First-principles data

compound & symmetry & system & theory & remark & result \\
\hline
4H-CSi & - & B interstitial (B$_{i}$), lowest-energy structure on the migration pathway & DFT-r2SCAN & not checked against measurements & min eig(P$_{ij}$), elastic dipole tensor, q = +1, E$_F$ − E$_{VBM}$ = 0 (positive for expansion) 1.1 eV; median eigenvalue of P$_{ij}$ for q = +1 and E$_F$ = E$_v$ (positive = lattice expansion) 1.1 eV; highest elastic dipole principal value for the defect with charge +1, Fermi level at the top of the valence band (expansion positive) 9.6 eV \\
wurtzite GaN & P63mc & Ta on Ga's site, in its lowest form at each charge & DFT-HSE06 & not checked against measurements & min eig(P$_{ij}$), elastic dipole tensor, q = +2, E$_F$ − E$_{VBM}$ = 0 (positive for expansion) 3.1 eV; median eigenvalue of P$_{ij}$ for q = +2 and E$_F$ = E$_v$ (positive = lattice expansion) 11.0 eV; highest elastic dipole principal value for the defect with charge +2, Fermi level at the top of the valence band (expansion positive) 11.0 eV \\
GaInO$_4$Zn & P2/m, monoclinic & F on the O site neighboring a F interstitial (F$_{O}$–F$_{i}$), cation-ordered structure, lowest-energy configuration for each charge state & DFT-HSE06 & the supercell may bias an open shell's anisotropy; not checked against measurements & min eig(P$_{ij}$), elastic dipole tensor, q = +2, E$_F$ − E$_{VBM}$ = 0 (positive for expansion) 16.0 eV; median eigenvalue of P$_{ij}$ for q = +2 and E$_F$ = E$_v$ (positive = lattice expansion) 18.1 eV; highest elastic dipole principal value for the defect with charge +2, Fermi level at the top of the valence band (expansion positive) 18.8 eV \\
HfZrO4 & Pc & Al on Hf's site next to C on O's site, an ordered alloy, in its lowest form at each charge & DFT-HSE06 & the pair may not be bound; not checked against measurements & min eig(P$_{ij}$), elastic dipole tensor, q = -3, E$_F$ − E$_{VBM}$ = 0 (positive for expansion) 2.3 eV; median eigenvalue of P$_{ij}$ for q = -3 and E$_F$ = E$_v$ (positive = lattice expansion) 10.4 eV; highest elastic dipole principal value for the defect with charge -3, Fermi level at the top of the valence band (expansion positive) 19.1 eV \\
alpha-Al2O3 & R-3c & C on O's site, in its lowest form at each charge & DFT-HSE06 & not checked against measurements & min eig(P$_{ij}$), elastic dipole tensor, q = -2, E$_F$ − E$_{VBM}$ = 0 (positive for expansion) 8.7 eV; median eigenvalue of P$_{ij}$ for q = -2 and E$_F$ = E$_v$ (positive = lattice expansion) 22.9 eV; highest elastic dipole principal value for the defect with charge -2, Fermi level at the top of the valence band (expansion positive) 28.6 eV \\
Si & - & N at a substitutional site neighboring Zn at a substitutional site (N$_{Si}$–Zn$_{Si}$), lowest-energy structure taken separately for each charge & DD-r2SCAN & - & lowest eigenvalue of the elastic dipole tensor in charge state 0 (positive for lattice expansion) -19.9 eV; intermediate eigenvalue of the elastic dipole tensor in charge state 0 (positive for lattice expansion) -12.9 eV; largest principal value of the elastic dipole tensor in charge state 0 (positive for lattice expansion) -8.1 eV \\
β-Ga2O3 & C2/m & F on O's site next to a vacancy of Ga, in its lowest form at each charge & DD-r2SCAN & not checked against measurements & min eig(P$_{ij}$), elastic dipole tensor, q = -2, E$_F$ − E$_{VBM}$ = 0 (positive for expansion) -15.5 eV; median eigenvalue of P$_{ij}$ for q = -2 and E$_F$ = E$_v$ (positive = lattice expansion) 3.4 eV; highest elastic dipole principal value for the defect with charge -2, Fermi level at the top of the valence band (expansion positive) 6.2 eV \\
monoclinic HfO$_2$ & P2$_1$/c, monoclinic & Bi on the Hf site (Bi$_{Hf}$), lowest-energy structure taken separately for each charge & DFT-r2SCAN & not checked against measurements & min eig(P$_{ij}$), elastic dipole tensor, q = -1, E$_F$ − E$_{VBM}$ = 0 (positive for expansion) 12.5 eV; median eigenvalue of P$_{ij}$ for q = -1 and E$_F$ = E$_v$ (positive = lattice expansion) 16.2 eV; highest elastic dipole principal value for the defect with charge -1, Fermi level at the top of the valence band (expansion positive) 20.0 eV \\